1. LaMoN3 (C2/c, no. 15): r²SCAN shifted to the HSE06 gap refractive index at 589 nm (at 30° from a) 2.76, refractive index at 589 nm (along b) 2.84, refractive index at 589 nm (at 48° from c) 3.07
2. SrAg2SnSe2S2 (C2, no. 5): r²SCAN+rVV10 shifted to the HSE06 gap refractive index at 589 nm (along b) 2.68, refractive index at 589 nm (at 10° from a) 2.99, refractive index at 589 nm (at 33° from c) 3.09
3. PrP3O9·3H2O (P-6): r²SCAN shifted to the HSE06 gap refractive index at 589 nm (across c) 1.57, refractive index at 589 nm (along c) 1.62
4. Ba3Sr9Al4O16F4 (P422, no. 89): r²SCAN shifted to the HSE06 gap refractive index at 589 nm (across c) 1.80, refractive index at 589 nm (along c) 1.78